{"formula": "La2AuAgSb4", "sg": "P-4m2", "case": "In substituting for Ag, 1 in 4", "xc": "PBEsol", "remark": "doubtful", "electronic density of states near the Fermi level (within about 0.4 eV) [states/eV per atom]": 0.247}
{"formula": "B2 HfCo", "sg": "Pm-3m", "case": "(110) surface, 8.8 Å film", "xc": "PBEsol", "remark": "not the ground state", "electronic density of states near the Fermi level (within about 0.2 eV) [states/eV per atom]": 0.681, "largest atomic spin magnetic moment [Bohr magnetons]": 0.000}